Simulation summary

MgNiGe (Pnma) by r²SCAN → total solar absorptance of a smooth, flat surface 39 %, localised surface plasmon Q factor (−ε_1/ε_2) for 633 nm light 0.41, optical reflectivity at a wavelength of 633 nm 59 %, T_vis (daylight, 10 nm thick film) 35 %, polarization contrast in reflectance at 633 nm 11 points, mean imaginary relative permittivity ε″ due to interband transitions in the 800–2500 nm range 38.2
InNbS2 (No. 187) by r2SCAN+rVV10 → total solar absorptance of a smooth, flat surface 56 %, localised surface plasmon Q factor (−ε_1/ε_2) for 633 nm light 0.00, optical reflectivity at a wavelength of 633 nm 41 %